a free-standing (001) film of 6 cation layers cut from tetragonal (P42/nmc) Hf0.5Zr0.5O2, indexed on a 3.6 × 3.6 × 5.2 Å cell, Hf and Zr in alternate planes, with 1 × (O replaced by 2 Cl) on each face per 26 Å² cell | r2SCAN+rVV10 (remark: not checked against measurements; the film left that phase as it relaxed, and what it became depends on the search; the k-mesh can miss a band edge) | ionisation energy (mean of both faces) 8.38 eV | electron affinity (mean of both faces) 4.21 eV | calculated band gap (counting any surface states) 4.17 eV
freestanding HfO<sub>2</sub> membrane with (111) faces and 5 cation layers, derived from the cubic Fm-3m polymorph, in-plane lattice relaxed, with areas as cut, bare, held to its symmetry | r2SCAN+rVV10 (remark: the same calculation in HSE06 missed its lab check; keeps its phase only while its symmetry is held; the k-mesh can miss a band edge) | ionisation energy (from the bulk band edge, mean of both faces) 7.27 eV
free-standing (001) slab of polar orthorhombic (Pca21) ZrO<sub>2</sub> with 4 cation layers, polar axis c, with 1 × (F⁻ added on the positive face and O replaced by F on the negative face) per 27 Å² cell | r2SCAN+rVV10 (remark: the same calculation in HSE06 missed its lab check; the k-mesh can miss a band edge) | ionisation energy (from the bulk band edge, polarization's positive face) 6.78 eV | ionisation energy (from the bulk band edge, polarization's negative face) 7.90 eV
free-standing TiO<sub>2</sub>(001) thin film (rutile, P42/mnm, 10 cation layers), 2×2 cell, with 2 × (O replaced by 2 F) on each face per 84 Å² cell | r2SCAN+rVV10 (remark: not checked against measurements; the k-mesh can miss a band edge) | ionisation energy (mean of both faces) 7.81 eV | electron affinity (mean of both faces) 5.21 eV | calculated band gap (counting any surface states) 2.61 eV